formula & space group & system & lab value & method & remark & result \\
\hline
VO(PO4) & P4/n & interstitial O & - & r²SCAN+rVV10 with HSE06 band edges & further charges may be stable & unpaired electron count at charge +2 2; unpaired electron count at charge 0 0.00 \\
tetragonal SrCuSF & P4/nmm, tetragonal & (1 0 1) facet, top layer S, then CuF, from the bulk band edges & - & hybrid DFT (HSE06) & - & EA 2.06 eV \\
10H-SiC & P3m1, trigonal & (10-10) facet, top layer SiC (out of Si3C3), then Si3C3, from the bulk band edges & SiC (4H, P63mc): electron affinity 3.2 eV & hybrid DFT (HSE06) & - & EA 3.31 eV \\
molybdenite (MoS2) & P63/mmc, hexagonal & fluorine–selenium defect pair (F_S–Se_S) & - & hybrid DFT (HSE06) & F_S–Se_S(-1) has its parts in two layers & spin magnetic moment in the -1 charge state 0 Bohr magnetons \\